Computed values

Hf$_{0.5}$Zr$_{0.5}$O$_{2}$ with the monoclinic P21/c structure and dual cation substitution by Al (6.25%) and W (3.12%), stress-free, one quasi-random Zr15Hf14Al2WO64 cell by HSE06 (remark: not checked against measurements) → short lattice constant of the pseudocubic cell 5.110 Å, b$_{pc}$ (a$_{pc}$ ≤ b$_{pc}$ ≤ c$_{pc}$) 5.134 Å, longest pseudocubic axis 5.322 Å
clean In$_{2}$O$_{3}$(111) surface of the bixbyite phase, ligand transfer O* + CCl4 → O-CCl3* + Cl*, which hands Cl to a top In atom (originally bonded to 5 O), 1.78 nm² cell by r2SCAN+rVV10 (remark: the ligand ends on another atom) → Cl-In distance in the product between the atoms that were meant to bond 4.27 Å, d_C-O (new bond, product) 1.31 Å
amorphous 3:1:2 indium-gallium-zinc oxide, O atom (bonded to 2 In and 2 Zn; 2.78 Å from the defect) at an O vacancy (charge +2; the missing O was bonded to 1 In, 1 Ga and 2 Zn; nearest metals Zn at 2.0 Å, Zn at 2.3 Å, In at 2.6 Å, Ga at 2.6 Å and In at 3.3 Å) by LAK on r2SCAN geometries (remark: such values missed their lab check; a learned potential made the glass) → ¹⁷O quadrupole coupling C_Q (eQV_zz/h) -2.39 MHz
otherwise H-covered Si(001)-2×1, with one As atom just under the site, reaction Ge2H6(g) → GeH3* + GeH3* (dissociative adsorption) at the two atoms of one dimer (bare Si and bare Si), 2.36 nm² cell by transition-state theory on rev-vdW-DF2//r2SCAN+rVV10 (remark: r2SCAN+rVV10 missed its lab check on barriers) → log10 of the rate in s⁻¹ per unoccupied site for gas-phase reactant at 1 Torr crossing the barrier at 400 °C -0.2, log10 of the rate in s⁻¹ per unoccupied site for gas-phase reactant at 1 Torr crossing the barrier at 600 °C 0.4, log10 of the rate in s⁻¹ per unoccupied site for gas-phase reactant at 1 Torr crossing the barrier at 800 °C 0.8, log10 of the rate in s⁻¹ per unoccupied site for gas-phase reactant at 1 Torr crossing the barrier at 1000 °C 1.1, lg(k/s⁻¹), adsorbed state → TS, at 400 °C 7.8, lg(k/s⁻¹), adsorbed state → TS, at 600 °C 8.9
monoclinic (P21/c) HfO2 with Sc on 9.38% of the cation sites and P on 9.38% of the cation sites, stress-free, one quasi-random Hf26Sc3P3O64 cell by LDA (remark: not checked against measurements) → short lattice constant of the pseudocubic cell 5.029 Å, b$_{pc}$ (a$_{pc}$ ≤ b$_{pc}$ ≤ c$_{pc}$) 5.093 Å, longest pseudocubic axis 5.249 Å
tetragonal (P42/nmc) HfO2 with Si on 6.25% of the cation sites, clamped to the polar phase's (001) plane at -3% biaxial strain, in its own lowest orientation, one quasi-random Hf30Si2O64 cell by HSE06 on r2SCAN+rVV10 geometries (remark: not checked against measurements; the tetragonal cell is distorted, and is tetragonal only on average) → highest occupied energy level vs. that of the ferroelectric Pca2_1 film, aligned on the anions -0.12 eV, lowest unoccupied level relative to that of the polar Pca21 film, aligned at the anions 0.07 eV
S segregant at the N-terminated Rh(111)/WC-type TaN(0001) coincidence interface, substituting on the most open Rh site, one solute atom per 1.00 nm², matched at 16:13 surface cells, rotated by 13.9°, TaN strained by 1.5% and 1.5% by r2SCAN (remark: not checked against measurements; an idealized interface, with no sites tried inside the TaN) → segregation energy relative to a substitutional site in bulk Rh (negative = favorable segregation) -0.10 eV
carbon dangling bond (three silicon neighbors) with added fluorine near the interface between Al$_{2}$O$_{3}$ and the (0001) face of 4H-SiC, 1.0 Å into the 4H-SiC from interface 2, the C face, (000-1), of 4H-SiC against Al2O3 by TASK (remark: one site in one model; a lower structure may be missing; the passivant doesn't stay bonded at the defect; the defect moves or rebonds away from this site; the same calculation in HSE06 missed its lab check) → ε(0/-1) − E$_{VBM}$, 4H-SiC 0.30 eV, ε(-1/-2) − E$_{VBM}$, 4H-SiC 0.52 eV